Simulation summary

Formula; Space group; Case; Method; Remark; Result
2H-AlN; -; (Hf_Al + V_N) complex, charge -1, spin 1/2, about C1 symmetry, nucleus: Al with 4 N at 1.87 to 1.90 Å, 3.32 Å from the atom with the most spin; PBEsol on HSE06 geometries; the isotropic part lacks core polarization; "isotropic component of the aluminum-27 hyperfine interaction 10.5 MHz; axial part b of the aluminum-27 hyperfine interaction (A∥ = A_iso + 2b) 0.68 MHz"
V2AlC; P63/mmc; Zn migration by the interstitial mechanism; r2SCAN; -; "transition-state zinc magnetic moment 0 μB; relaxation volume ΔV_rel at the transition state 14.5 Å3; shortest Zn–Al separation in the transition-state geometry 2.17 Å; shortest Zn–V separation in the transition-state geometry 2.46 Å"
gas-phase ligand exchange SiH(CH3)3 + Si(CH3)3(N(CH3)2) → SiH(CH3)2(N(CH3)2) + Si(CH3)4; -; -; transition-state theory with Eckart tunneling on ωB97M-V//ωB97X-D3(BJ); not checked against measurements; "base-10 logarithm of the limiting high-pressure rate constant k_∞ in cm³ molecule⁻¹ s⁻¹ at 100 °C -49.3; base-10 logarithm of the limiting high-pressure rate constant k_∞ in cm³ molecule⁻¹ s⁻¹ at 200 °C -42.5; base-10 logarithm of the limiting high-pressure rate constant k_∞ in cm³ molecule⁻¹ s⁻¹ at 300 °C -38.1; base-10 logarithm of the limiting high-pressure rate constant k_∞ in cm³ molecule⁻¹ s⁻¹ at 400 °C -35.0"
reaction Cu(P(CH3)3)(Cp)* + H* → Cu(P(CH3)3)* + CpH* on Al/Cu-terminated θ-CuAl2(101); -; -; optB88-vdW//rev-vdW-DF2; "the same calculation in rev-vdW-DF2 missed its lab check; a bond is so stretched that an adsorbate may be little more than its pieces; only an estimate, as no saddle converged"; activation energy E_a (reference: reactants adsorbed separately) 0.73 eV
clean Mo(110); -; "band of the antisymmetric Mo-B stretch of B bonded to four Mo (mixed with the antisymmetric stretch of H bonded to B and Mo; one mode per cell) at the reacting site after the step BH3 → BH2* + H*, computational cell 1.1 nm² in area"; rev-vdW-DF2; "such values missed their lab check in r2SCAN+rVV10; the product may have lower forms"; harmonic wavenumber 391 cm-1
SiH3SiH2 adsorbed on Br-precovered (7.9 nm⁻²) Si-terminated TaSi2(10-12); -; slab area 1.53 × 10⁻¹⁴ cm² per cell; rev-vdW-DF2; "the surface itself rearranges; an adsorbed state may be short-lived; the layer has a lower arrangement that the search missed; may include a further rebuilding of the surface"; "net atoms-in-molecules (AIM) charge of the adsorbate 0.14 e; adsorbate-induced work function change 0.02 eV; highest harmonic wavenumber of the adsorbate 2191 cm-1"
clean Ru(10-10); -; ordered monolayer of the thiol C4H10S (R-SH → RS* + ½ H2, R = butyl), coverage 3.49 molecules nm⁻², 2 per surface cell; BEEF-vdW on rev-vdW-DF2 geometries; not checked against measurements; "grafting energy per molecule from the vapour onto the ungrafted surface (favourable when negative) -2.09 eV; bare-surface work function Φ_0 4.95 eV"
Al substituting for Ti in amorphous TiSi; -; arithmetic mean over sites; PBEsol on r2SCAN geometries; "not checked against measurements; a learned potential made the glass; sites were chosen for an easy hop of the host's atom"; E_b(solute–V_Ti), neighbouring pair, positive for attraction -0.26 eV